## one Ti atom on a free-standing 1H-WSe<sub>2</sub> sheet with an isolated W vacancy, where it lands from above
r²SCAN+rVV10 results
Bader charge of Ti: 1.57 e
local magnetic moment on the Ti atom from Hirshfeld partitioning: 0.32 μB
M<sub>tot</sub>: 2 μB
shortest Ti–Se interatomic distance: 2.53 angstrom
shortest Ti–W interatomic distance: 3.28 angstrom

## surface reaction CH<sub>3</sub>CH* → CH<sub>3</sub>C* + H* on the Al-terminated γ-TiAl(110) surface
harmonic transition-state theory on r²SCAN+rVV10//rev-vdW-DF2 results
remark: the same calculation in rev-vdW-DF2 missed its lab check on barriers; the slab's lower magnetic state isn't used
log₁₀ of the forward rate constant k<sub>f</sub> (s⁻¹) at 200 °C: 10.1
log₁₀ of the forward rate constant k<sub>f</sub> (s⁻¹) at 300 °C: 10.7
log₁₀ of the forward rate constant k<sub>f</sub> (s⁻¹) at 400 °C: 11.1
log10(k<sub>rev</sub>/s⁻¹) at 300 °C, per site at unit coverages: 5.3

## SrPdIn<sub>2</sub> in Cmcm, r2SCAN structure, axes a < c < b
r²SCAN + Boltzmann transport with a constant mean free path results
remark: this method missed its lab check; the bands' parts of the mean Hall coefficient nearly cancel, so unequal scattering could change even its sign
apparent Hall density at T = 295 K based on the magnitude of the average R<sub>H</sub>: 4.93 ×10²² cm⁻³
Hall mobility μ<sub>H</sub> at 295 K per nanometer of mean free path: 0.687 cm²/(V s)

## antipolar orthorhombic (Pbca) HfO2 with Gd on 12.5% of the cation sites and compensating vacancies on 3.12% of the O sites, stress-free, one quasi-random Hf28Gd4O62 cell
r²SCAN+rVV10 results
cell volume per cation: 33.94 Å^3